Computed values

A neutral W-on-Mo antisite defect in W3MoS8 (P-6m2) (48-atom cell, from the pure elements) was studied in HSE06+D3(BJ) (remark: doubtful: it includes the strain energy of another functional's geometry), where its ΔEf equals 0.16 eV.
A neutral Sb-on-Ga antisite (site 5 of 8) in Ga8PAs4Sb3 (Cm) (32-atom cell, from the pure elements) was studied in optPBE-vdW (remark: doubtful: it includes the strain energy of another functional's geometry), where its ΔEf equals 2.07 eV.
A neutral vacant N site (next to 1 S and 1 V) in VS2N3Cl2 (P-1) (32-atom cell, from the pure elements) was studied in r2SCAN+D3(BJ), where its ΔEf equals -0.25 eV.
A neutral In-on-P antisite defect (site 2 of 3) in In2PSb (P3m1) (36-atom cell, from the pure elements) was studied in r²SCAN, where its ΔEf equals 1.87 eV.